DFT results

compound, symmetry, system, method, remark, result
monoclinic ordered CdGeAs₀.₅P₁.₅, "C2, no. 5", -, "r²SCAN, without spin-orbit coupling, over all directions", -, electron effective mass 0.09 m_e
Ga2Al4O9, P-3c1, -, "an optimally tuned hybrid (PBE-based, with a spin-orbit correction)", -, calculated smallest vertical gap minus fundamental gap at the optimally tuned hybrid level 0.04 eV
orthorhombic YZr₂Sn, "Cmcm, no. 63", -, PBEsol, -, calculated density 6.57 g/cc; E_hull (compound itself excluded from the hull) -13 meV per atom; D(EF) 0.74 per eV per atom
cubic Sr₃Rh₄Sn₄, "I4̄3m, no. 217", (110) surface, r2SCAN, -, surface energy 1.04 J/m^2
tetragonal Fe₂WO₆, "P4₂/mnm, no. 136", -, r²SCAN+U, -, calculated density 6.73 g/cc; E_hull (compound itself excluded from the hull) 13 meV per atom
AgGe3Te4, Pm, -, r²SCAN+rVV10, -, calculated density 6.73 g/cc; E_hull (compound itself excluded from the hull) 27 meV per atom; energy of cohesion 3.19 eV atom⁻¹; D(EF) 0.34 per eV per atom
tetragonal HgSnAs₂, "I4̄2d, no. 122", -, r²SCAN+rVV10, -, shear modulus μ 25 GPa; Young's modulus (Y) 66 GPa
CoMn2O4, I41/amd, -, r²SCAN+U, -, calculated density 5.07 g/cc; E_hull (compound itself excluded from the hull) -28 meV per atom
YBi15O24, Pm, -, r²SCAN+rVV10, -, atomic volume 16.5 A^3/atom
cubic ordered Mg₀.₇₅Hg₀.₂₅Te, "P4̄3m, no. 215", Tl_Mg, "the study of a defect (r²SCAN+rVV10, along one configuration coordinate)", -, full width at half maximum of the defect emission at 300 K 0.32 eV; Huang–Rhys parameter S of the defect center 20.6
monoclinic LiPdAu₂O₄, "C2/m, no. 12", -, r2SCAN, -, atomic volume 11.8 A^3/atom
tetragonal B₂CS, "I4̄2d, no. 122", (101) surface, r²SCAN+rVV10, may be polar, surface energy 2.19 J/m^2
In2SbP, P-4m2, -, HSE06, -, atomic volume 30.1 A^3/atom
Tb3GaO6, Cmc21, -, HSE06, 4f levels left out, calculated band gap 5.35 eV
orthorhombic BaYCuS₃, "Cmcm, no. 63", (130) surface, RPBE, "on (130), C next to Cu, O to S and Y", RPBE activation energy for CO₂* dissociation 2.84 eV; RPBE activation energy for CO₂ dissociation from the gas phase 2.67 eV; CO₂ dissociation TS energy (RPBE) 2.67 eV
ilmenite-type CuVO₃, "R3̄, no. 148", Sc_V, "r²SCAN, against HSE06's band edges", -, deepest defect level measured from the nearest band edge 0.22 eV
trigonal potassium tellurite (K₂TeO₃), "P3̄, no. 147", -, HSE06, -, calculated minimum direct energy gap 5.04 eV; calculated fundamental gap including spin–orbit effects 4.83 eV; calculated density 3.40 g/cc; E_hull (compound itself excluded from the hull) -107 meV per atom
monoclinic Zr₁₅NiSi₁₆, "Cm, no. 8", -, r2SCAN, -, calculated density 5.55 g/cc; E_hull (compound itself excluded from the hull) 77 meV per atom; energy of cohesion 6.02 eV atom⁻¹; D(EF) 0.33 per eV per atom
monoclinic Zn₁₆Ti₇GeO₃₂, "C2, no. 5", -, r²SCANh, -, net spin moment 0.00 μB/atom
ZrPd6Zn, P4/mmm, "(201) surface, slab: large", "BEEF-vdW, on RPBE's structures", -, ΔE_CO* (BEEF-vdW) -1.71 eV
trigonal Ti₅N₄, "P3̄m1, no. 164", neutral Va_N, r2SCAN, -, vacancy-induced Δμ_tot 0.00 Bohr magnetons
rhombohedral TiVO₃, "R3̄, no. 148", (011̄5) surface, r2SCAN, -, surface energy 1.53 J/m^2
NeV54, P4/mmm, no spin, r2SCAN, -, atomic volume 13.3 A^3/atom
wurtzite-derived Mg₂SbN₃, -, -, r2SCAN, -, calculated density 4.35 g/cc; E_hull (compound itself excluded from the hull) -14 meV per atom; energy of cohesion 3.92 eV atom⁻¹
MgCdSi2P4, I-4, -, G₀W₀@r²SCAN, -, bandgap calculated with G0W0 2.31 eV
rhombohedral Bi₂MgTe₄, "R3̄m, no. 166", -, "the RPA on parting layers (on PBEsol's orbitals, with r²SCAN+rVV10's spacing and relaxation)", -, ACFDT-RPA exfoliation energy E_exf 17.0 meV/Å²
orthorhombic Y₂NbCo₂, "Immm, no. 71", (001) surface, r2SCAN, -, surface energy 1.47 J/m^2
Zr6Rh7Ga16, Fm-3m, -, r2SCAN, -, atomic volume 16.1 A^3/atom
TiNb2AlC2, P63/mmc, (10-10) surface, r2SCAN, -, E_vac − EF 4.13 eV
orthorhombic La₂Pd₅Cu₅, "Pmmm, no. 47", (013) surface, r2SCAN, -, surface energy 1.46 J/m^2
full-Heusler Co₂TiSi, -, -, r2SCAN, -, calculated density 6.91 g/cc; E_hull (compound itself excluded from the hull) -99 meV per atom; energy of cohesion 5.37 eV atom⁻¹; D(EF) 0.20 per eV per atom
orthorhombic manganese tetraboride (MnB₄), "Pnnm, no. 58", "(101) surface, no spin", r2SCAN, -, surface energy 1.81 J/m^2